## InB₃N₃Sb in Cm
r²SCAN+D4+SOC results
remark: doubtful: it includes the strain energy of another functional's geometry
E_form: -0.8 eV atom⁻¹

## MgHg₂ZnTe₄ in Pmm2
HSE results
E_form: -0.5 eV atom⁻¹

## MgZn3Po4 in P-43m
BEEF-vdW results
E_form: -0.3 eV atom⁻¹

## Co2PdFe2 in C2/m
optPBE-vdW results
remark: doubtful: it includes the strain energy of another functional's geometry
E_form: 0.1 eV atom⁻¹

## NbTaV₂C₄ in C2/m
RPA@r²SCAN results
E_form: -0.6 eV atom⁻¹

## YAgTe₂ in P3̄m1
RPA@r²SCAN results
E_form: -1.1 eV atom⁻¹

## Hf₂Sn in P6₃/mmc
LAK results
remark: doubtful: it includes the strain energy of another functional's geometry
E_form: -0.2 eV atom⁻¹

## Si₄H₈N₂S₂ in C2/c
r²SCAN+rVV10 results
E_form: -0.2 eV atom⁻¹

## VMo₃B₄ in P1̄
PET-OMAD-S (machine-learned potential) results
E_form: -0.6 eV atom⁻¹

## LaCoGe6 in P4/mmm
PET-OMat-S (machine-learned potential) results
E_form: -0.2 eV atom⁻¹

## Fe₅RhCu₂ in I4/mmm
GGA-PBEsol results
E_form: 0.1 eV atom⁻¹

## BaB₂O₃F₂ in P31m
RPA@r²SCAN results
E_form: -3.2 eV atom⁻¹

## Rb₂O in I4₁/amd
AM05 results
E_form: -0.8 eV atom⁻¹
measured: Rb2O (Fm-3m): formation enthalpy -339 kJ/mol, or -1.17 eV/atom (298 K)

## BeFe2Si in P4/mmm
GGA-PBEsol results
E_form: -0.4 eV atom⁻¹

## Hf₄B₂GeZn in P6̄m2
r²SCAN results
E_form: -0.5 eV atom⁻¹

## Ga₂SbAs in P6̄m2
LDA results
remark: doubtful: it includes the strain energy of another functional's geometry
E_form: 0.0 eV atom⁻¹

## MgGeBi2 in P4/mmm
MS-B86bl results
E_form: 0.1 eV atom⁻¹

## RhCuAl₆ in P6̄m2
GGA-PBEsol results
E_form: -0.3 eV atom⁻¹

## MoNi₃ in P6₃/mmc
r²SCAN results
E_form: 0.0 eV atom⁻¹

## CoAl₂ in Fm3̄m
HSE results
E_form: -0.1 eV atom⁻¹

## Rb₂NbCl₆ in Fm3̄m
BEEF-vdW results
E_form: -1.8 eV atom⁻¹
measured: formation enthalpy -1619 kJ/mol, or -1.864 eV/atom

## B₃AlNAs₃ in P3m1
RPA@r²SCAN results
E_form: 0.2 eV atom⁻¹

## Sc₂Rh₄TlAl in P4/mmm
rSCAN results
remark: doubtful: it includes the strain energy of another functional's geometry
E_form: -0.9 eV atom⁻¹

## Sc₂Co₂Ge₃ in Cmcm
PET-OMat-S (machine-learned potential) results
E_form: -0.6 eV atom⁻¹

## Cs₂La₂TeSe₃ in P3m1
WC results
remark: doubtful: it includes the strain energy of another functional's geometry
E_form: -1.7 eV atom⁻¹

## Ag6Au2In in Immm
MACE-MPA-0 (machine-learned potential) results
E_form: -0.1 eV atom⁻¹

## InSbO₂ in R3̄m
MS0 results
E_form: -1.3 eV atom⁻¹

## Mn₄FePtPd₄ in P4mm
AM05 results
remark: not the ground state; doubtful: it includes the strain energy of another functional's geometry
E_form: 0.0 eV atom⁻¹

## Cs₂Rb₂TeSe in Imma
HSE results
remark: doubtful: it includes the strain energy of another functional's geometry
E_form: -1.1 eV atom⁻¹

## Mg₂Hg₃Se₄Te in Imm2
GGA-PBEsol results
E_form: -0.5 eV atom⁻¹

## Ir3Ge in Pm-3m
MS-B86bl results
E_form: 0.0 eV atom⁻¹

## Li7In in P-1
r²SCAN results
E_form: -0.2 eV atom⁻¹